Calculations on Asᵢ in gallium arsenide (charge 0, spin 1/2, about Cs symmetry, nucleus: As with 4 Ga at 2.43 to 2.48 Å, 4.63 Å from the atom with the most spin, mean of 2 alike) with HSE06 (remark: the isotropic part lacks core polarization; in a test radical the isotropic part was over 25% off the all-electron value) yield a Fermi contact hyperfine constant of ⁷⁵As of 114 MHz and a b(⁷⁵As) (anisotropic hf term, A∥ = a + 2b) of 11.8 MHz.